First-principles data

| Crystal | System | Theory | Remark | N 1s binding energy (referenced to the vacuum level of the adsorbate-free surface, calibrated to one measured line) [eV] | N 1s core-level shift with respect to the substrate line [eV] | N 1s XPS shift due to initial-state effects, measured from the substrate's own peak [eV] | Final-state component of the N 1s CLS (referenced to the substrate line) [eV] |
|---|---|---|---|---|---|---|---|
| a-Si3N4 with 4.3 NH2/nm² and 4.3 NH/nm² | surface N atom (bonded to 2 H, and to C of the adsorbate; 0.9 Å above the adsorbate-free surface's top heavy atom) beside reacted CO2 (turned into CH2NO2 (with NH2 from the slab, on Si)), surface coverage 0.86 nm⁻² | r2SCAN ΔSCF on r2SCAN+rVV10 geometries | its lab check passed, but had no case like this; one small patch, and a learned potential made the glass; the surface is metastable, as it has a lower form; other products may be lower | 405.00 | 3.98 | 2.59 | 1.39 |